Within DD-PBE0 on HSE06 geometries, the (Mg_B + V_N) complex in zinc-blende BN (spin-1/2 center with charge -1, near-Cs symmetry) is found to have an integrated spin density summed over all B sites of 0.78 electrons, an integrated spin density summed over all Mg sites of 0.08 electrons and an integrated spin density summed over all N sites of 0.14 electrons.